Computed values

[WC] Zr2Al (I4/mcm), -0.5% biaxial strain in the (001) plane: density of states within about 0.2 eV of the Fermi level = 1.107 states/eV per atom